Computed values

WZrCaO6 in P312
functional: hybrid DFT (HSE06)
electron effective mass: 2.30 mₑ

Al5InAsSb5 in P3m1
functional: DFT-PBEsol
electron effective mass: 0.07 mₑ

C6H4F4Br2N2 in P-1
functional: HSE06+D3
remark: doubtful
electron effective mass: 5.54 mₑ

C4Cl3CoO4Ge in R3
functional: rev-vdW-DF2
electron effective mass: 2.46 mₑ

PtCs2Sb2 in Cmcm
functional: revTPSS
electron effective mass: 0.30 mₑ

h-tungstic oxide in P6/mmm, under +1.12% shear between [1-100] and [0001]
functional: DFT (r2SCAN)
electron effective mass: 0.28 mₑ
experiment: unstrained WO3 (P21/c): electron mass = 0.9 m_e (298 K, approximate value)

Cd3Be2SSe4 in Imm2
functional: DFT-PBEsol
electron effective mass: 0.14 mₑ

AgCsC2 in P42/mmc
functional: DFT (LDA)
remark: doubtful: it relaxed to a cell whose proportions differ from the given one's by over 8%
electron effective mass: 0.38 mₑ

CuPt-ordered GaP0.5As0.5
functional: GLLB-SC
electron effective mass: 0.11 mₑ

SiIBr2 in C2/m, in the unit cell of GeIBr2
functional: TASK
remark: doubtful
electron effective mass: 4.90 mₑ

C8H8N18O8 in P-1, (001) biaxial strain, ε = -1%
functional: HSE06+D3
electron effective mass: 8.73 mₑ

ordered Ge0.125Si0.875 in Cm, (010) biaxial strain, ε = +0.8%
functional: DFT-PBEsol
remark: doubtful
electron effective mass: 0.27 mₑ

aluminium telluride (Al2Te3) in Imm2
functional: GLLB-SC
remark: doubtful
electron effective mass: 0.36 mₑ

Zr2Pt2S6TeSe in P1
functional: r2SCAN+D3(BJ)
remark: doubtful
electron effective mass: 0.39 mₑ

carbon disulphide (CS2) in Cmce, under an applied pressure of 1 GPa
functional: r2SCAN+D3(BJ)
remark: doubtful: two programs disagree under rev-vdW-DF2
electron effective mass: 0.83 mₑ

Nb2SrCa3O9 in P-3m1
functional: AM05
electron effective mass: 0.81 mₑ